First-principles data

When the aqueous cleavage of the Si-C bond of Si(OSiH3)2(OH)-CH3 (a cluster model of a low-k organosilicate) by F⁻ (3 further explicit waters, etchant at 1 mol/L, associative path) is calculated with ωB97M-V/SMD//B3LYP-D4 (remark: this method missed its lab check), the ΔE_elec of the reactant complex vs. separated reactants is -49.9 kJ mol⁻¹, the electronic energy ΔE of the first TS (formation of the silicon-fluorine bond) with the isolated reactants as zero is -22.4 kJ mol⁻¹, the ΔE_elec of the intermediate (adduct) vs. separated reactants is -36.4 kJ mol⁻¹, the electronic energy of TS2 (Si-C bond cleavage and H transfer) relative to the separated reactants is 106.9 kJ mol⁻¹ and the ΔE_elec of the product complex vs. separated reactants is -125.3 kJ mol⁻¹.